formula, symmetry, system, method, mean radial displacement of the defect's first coordination shell (positive outward) [Å], greatest distance moved by any host atom [Å]
MgScAlO4, R3m, "neutral Al-on-Sc antisite, 28-atom cell", PBE, -0.127, 0.149
NiAs-type nickel bismuthide, -, "neutral Bi_Ni, 32-atom host supercell", r2SCAN, 0.222, 0.282
cubic SrTiO3, Pm-3m, "neutral Sr-on-Ti antisite, 35-atom cell", LDA, 0.224, 0.524
LiMg2Pt, R-3m, "neutral Mg-on-Pt antisite, under +2% of biaxial strain in the (111) plane, 32-atom cell", PBE, 0.157, 0.163
BN, Cmc21, "neutral N vacancy, under -3% of biaxial strain in the (10-10) plane, 32-atom cell", PBEsol, -0.018, 0.123
GeN₈Si₂Sn₃, Pm, "neutral Va_Si (site 1 of 2), 28-atom host supercell", PBEsol, 0.288, 0.596
Mo4Se3Te5, Cm, "neutral Se vacancy (site 2 of 3), 24-atom cell", rVV10, -0.061, 0.093
AsPSiZn, R3m, "neutral As_Zn, 28-atom host supercell", LDA, 0.111, 0.248
yttrium monoaluminate, Imma, "neutral Va_O (5-fold site), 40-atom host supercell", PBEsol, -0.006, 0.043
SnGe9, Cm, "neutral Ge vacancy (site 7 of 9), 30-atom cell", PBE, -0.501, 1.855
Cd2SeTe, P-4m2, "neutral Se vacancy, 32-atom cell", PBEsol, -0.282, 0.784
SSeZr, P3m1, "neutral Va_S, 27-atom host supercell", rev-vdW-DF2, 0.325, 0.327
In4SbAs3, P-43m, "neutral As vacancy, 32-atom cell", PBEsol, -0.363, 0.590
CN₂Zr₃, P3̄m1, "neutral N_C, 24-atom host supercell", PBEsol, 0.008, 0.021
TiSnS3Se, P3m1, "neutral S-on-Se antisite, 24-atom cell", PBE+D3(BJ), -0.037, 0.037
C₃Hf₂Ta, Immm, "neutral Va_C (site 2 of 2), 30-atom host supercell", r2SCAN, 0.088, 0.156
Sb4SeS5, P1, "neutral Sb vacancy (site 4 of 4), 30-atom cell", PBE+D3(BJ), 0.023, 0.171
Be3Ni, I4/mmm, "neutral Ni vacancy, 36-atom cell", PBEsol, -0.014, 0.253
Ga6P5As, Pmm2, "neutral P vacancy (site 1 of 3), 24-atom cell", PBE, -0.160, 0.627
MoVS4, P-3m1, "neutral V vacancy, 48-atom cell", PBE+D3(BJ), 0.074, 0.091
MoSTe, P3m1, "neutral Va_Mo (site 4 of 4), 36-atom host supercell", rev-vdW-DF2, -0.083, 0.109
Al₂BGaN₄, Pm, "neutral Va_Ga, 32-atom host supercell", r²SCAN+rVV10, 0.101, 0.142
LaYTa2O8, C2, "neutral Ta vacancy (site 1 of 2), 24-atom cell", r2SCAN, -0.504, 1.839
AlGa₃In₄N₈, Cm, "neutral Va_In (site 1 of 4), 32-atom host supercell", PBEsol, 0.091, 0.175
AgP₄TiZn₃, P4̄3m, "neutral Ti_P, 36-atom host supercell", r2SCAN, 0.392, 2.157
C₅Mo₂NbW₂, P3m1, "neutral Va_C (next to 6 Mo), 40-atom host supercell", r2SCAN, 0.025, 0.043
S₂Se₂TaW, P6̄m2, "neutral S_W, 24-atom host supercell", PBE+D3(BJ), 0.060, 0.081
Ge₂MgO₆Zn, R3, "neutral Va_Zn, 40-atom host supercell", PBEsol, 0.081, 0.125
aluminium antimonide, -, "neutral Va_Sb, 32-atom host supercell", PBEsol, -0.367, 0.367
Mo₃N₄V, P3̄m1, "neutral Va_Mo (site 1 of 2), 32-atom host supercell", PBEsol, 0.031, 0.167
MoSe₄W, P6̄m2, "neutral Va_Mo, 24-atom host supercell", rev-vdW-DF2, -0.056, 0.056
InGa3Al2As6, P3m1, "neutral In-on-Al antisite (site 1 of 2), 36-atom cell", PBE, 0.139, 0.140